Computed values

| compound | symmetry | theory | atomic volume [A^3/atom] |
|---|---|---|---|
| ordered BaSe₀.₂₅S₀.₅Te₀.₂₅ | Pmmm, orthorhombic | r2SCAN meta-GGA | 36.9 |